With GGA-PBE, we obtain for B6BaLi2S12Sr in P1 an average bond length from Sr to its 10 closest atoms of 3.271 angstrom.